DFT results

Ta₇Ni (I4/mmm, tetragonal) by EAM (force field) -> cell volume per atom 17.1 Å³/atom
HfCo₄Ge₆ (I4̄2m, tetragonal) by DFT-r2SCAN -> DOS near EF (about ±0.4 eV) 0.481 states/eV per atom